Simulation summary

DFT-PBE gives V substituting for Cd in MgCdTe2 (space group R3m) (under +0.75% of biaxial strain in the (0001) plane ({111} on the underlying cubic axes), 14.3% V) a total spin moment per cell of 3 μB and a highest spin moment of any atom of 2.378 μB.

DFT-PBE gives Te substituting for Se in NiAsSe (space group P213) (1 in 8) an energy of substitution of 0.43 eV.

PET-OMat-S (machine-learned potential) gives In substituting for Si in β-Si3N4 (space group P63/m) (1 in 12) an energy of substitution of 5.39 eV.

DFT-PBE gives a neutral vacant germanium site in orthorhombic Ge2 Mo1 Si4 W2 (space group Imm2, no. 44) (27-atom cell, from the pure elements) a ΔE_f of 2.00 eV.

r²SCAN+D4 gives the rock-salt ytterbium monotelluride (001) surface (12.5 Å film) (remark: 4f levels left out) a computed E_g^dir of 1.942 eV.

DFT-PBEsol gives a scandium dopant on a titanium site in hexagonal ordered Zr0.5Ti0.5Pt3 (space group P63/mmc, no. 194) (1 in 4) an a of 5.593 Å, a c-axis lattice parameter of 9.120 Å, a ⟨d⟩ from the doped site to its 12 NNs of 2.820 Å and a relative change in mean atomic volume of 0.523 %.

DFT-r2SCAN predicts that LaY3Al4O12 (space group Im-3m) has a V/N of 10.2 Å³ per atom.

MACE-MPA-0 (machine-learned potential) predicts that the rhombohedral ordered In0.6Ga0.4P0.6As0.4 (11-20) surface (space group R3m, no. 160) (8.2 Å film) has a surface energy per unit area of 0.50 J m-2.

DFT-PBEsol predicts that an arsenic dopant on a selenium site in rhombohedral Be1 Cd3 S3 Se1 (space group R3m, no. 160) (1 in 4) (remark: doubtful) has a total spin moment per cell of 0.406 μB and a highest spin moment of any atom of 0.066 μB.

DFT-PBE predicts that a neutral vacant rhodium site in spinel MgRh2O4 (space group Fd-3m, no. 227) (28-atom cell) has a highest spin moment of any atom of 0.165 μB.

optB86b-vdW predicts that trigonal Co1 Ge2 Pt4 Ru2 Si2 (space group P3m1, no. 156) (remark: doubtful: it includes the strain energy of another functional's geometry) has an E_mix (ref. Ru2Co5Ge2Si2 and Ru2Pt5Ge2Si2, both P3m1) of 33.63 meV/atom.

DFT-PBE predicts that triclinic Li8 O16 S1 Se3 (space group P1, no. 1) (remark: doubtful: it includes the strain energy of another functional's geometry) has a heat of formation of -1.31 eV atom⁻¹.